amorphous Si3N4 with 4.3 NH2 and 4.3 NH per nm², reaction Ru(tmm)(CO)3 → Ru(tmm)(CO)2* + CO (Ru(tmm)(CO)3 = tricarbonyl(trimethylenemethane)ruthenium) at a full inhibitor layer of HCOOH (bound by HCOOH + NH2* → CHO2* + NH3; 4.3 per nm²), less one molecule per cell,, 1.16 nm² cell
functional: r2SCAN+rVV10
remark: an unconfirmed saddle; one patch of a glass that a learned potential made; the slab has a lower form
reacting Ru···N separation at the transition state: 2.84 Å
reacting Ru···C separation at the transition state: 2.71 Å

OH-terminated disordered RuO2 layer on Ru(0001) at 3.8 OH/nm², modelling native ruthenium oxide, reaction [C4H12NSi]* + Ru(tmm)(CO)3 → [C4H12NSi]Ru(tmm)(CO)2* + CO (Ru(tmm)(CO)3 = tricarbonyl(trimethylenemethane)ruthenium) at a full inhibitor layer of bis(dimethylamino)dimethylsilane (bound by SiMe2(NMe2)2 + H* → SiC4H12N* + C2H7N; 1.9 per nm²), less one molecule per cell,, 1.57 nm² cell
functional: r2SCAN+rVV10
remark: an unconfirmed saddle; one patch of a glass that a learned potential made
reacting Ru···N separation at the transition state: 3.76 Å
reacting Ru···C separation at the transition state: 2.99 Å